Simulation summary

| formula | case | theory | remark | TS energy vs. gas-phase reactant [eV] |
|---|---|---|---|---|
| the reaction CH3OH* → CH3O* + H* on Ir(111) precovered with 3.9 CO per nm² | 1.03 nm² cell | r²SCAN+rVV10//rev-vdW-DF2 | the same calculation in rev-vdW-DF2 missed its lab check on clean surfaces' barriers; any barrier to entering the layer is left out | -0.03 |
| dissociation of adsorbed (CH₃)₂NNH₂ into adsorbed CH₃N(CH₂)NH₂ and H on C₂H₅-precovered Ru(0001) (4.9 C₂H₅ per nm²) | lateral cell area: 1.02 nm² | optB88-vdW//rev-vdW-DF2 | the same calculation in rev-vdW-DF2 missed its lab check on clean surfaces' barriers; the layer has a lower arrangement that the search missed; the search may have missed a lower arrangement of the layer; any barrier to entering the layer is left out | -0.14 |